Simulation summary

Calculations on a neutral S-on-Si antisite in Cs2SiS3 (C2/m) (36-atom cell) with HSE06 yield a calculated width of the largest electronic gap close to E$_F$ of 2.145 eV and a calculated electronic gap between occupied and empty levels of 1.423 eV. With LDA+U, we obtain for MgMn$_2$F$_6$ (10-11) (#148) (9.2 Å thick film) an E$_{vac}$ − E$_{CBM}$ of 3.54 eV. Calculations on In$_2$Ag$_{12}$AlGa (#139) with r2SCAN (remark: doubtful: two programs disagree under PBEsol) yield an imaginary part of the refractive index at 589 nm of 4.272 and a real refractive index (193 nm) of 1.082. With rev-vdW-DF2, we obtain for Br$_\text{S}$ (next to 3 Pb and 2 Sn) in Pb$_3$SnS$_4$ (#38) (1 out of 12) an energy of substitution of 0.03 eV.